First-principles data

According to LDA, trigonal Mg3Y3PtPd2 [P31m, #157] has a D(E) averaged from about 0.4 eV below to about 0.4 eV above E_F of 0.736 states/eV per atom.

According to rVV10, Ta substituting for Bi in Y2BiO2 [I4/mmm] (1 in 5) has a D(E) averaged from about 0.4 eV below to about 0.4 eV above E_F of 0.377 states/eV per atom.

According to LDA, neutral H in an interstitial position (H(i)) in tetragonal YPtZnAl2 [I4mm, #107] (calculated in a cell of 25 atoms) has a D(E) averaged from about 0.4 eV below to about 0.4 eV above E_F of 0.478 states/eV per atom.

At the HSE06 level, SrCaPd2P2 [Pmm2] shows a D(E) averaged from about 0.4 eV below to about 0.4 eV above E_F of 0.359 states/eV per atom, a max. Γ phonon freq. (computed cell) of 337.9 cm^-1, a Poisson's ratio (Voigt–Reuss–Hill average) of 0.319, a longitudinal wave velocity of the polycrystalline aggregate of 4.899 km/s, a transverse sound velocity v_t of the polycrystalline aggregate of 2.527 km/s and a Debye temperature from elastic constants of 305.2 K.

At the PBEsol level, a neutral Ni monovacancy (V(Ni)) (site 3 of 3) in orthorhombic Mn3FePt2Ni6 [Pmm2, #25] (calculated in a cell of 24 atoms) shows a D(E) averaged from about 0.4 eV below to about 0.4 eV above E_F of 1.098 states/eV per atom, a spin polarisation near the Fermi level of 11.20 %, a total magnetic moment per cell of 32.23 Bohr magnetons and a maximum local spin moment of 3.364 Bohr magnetons.

According to optB88-vdW, monoclinic MoRuGe2 [P21, #4] has a D(E) averaged from about 0.4 eV below to about 0.4 eV above E_F of 0.714 states/eV per atom and a ΔH_mix relative to RuGe (P213) and MoGe (P213) of 16.72 meV per atom.

According to r²SCAN, Rh at the Si position (Rh(Si)) (next to 4 Hf and 4 Si) in monoclinic hafnium disilicide (HfSi2) [C2/c, #15] (1 in every 20 substituted) has a D(E) averaged from about 0.4 eV below to about 0.4 eV above E_F of 0.270 states/eV per atom.

At the rev-vdW-DF2 level, monoclinic Ga6N3P2As [Pm, #6] shows a D(E) averaged from about 0.4 eV below to about 0.4 eV above E_F of 0.038 states/eV per atom.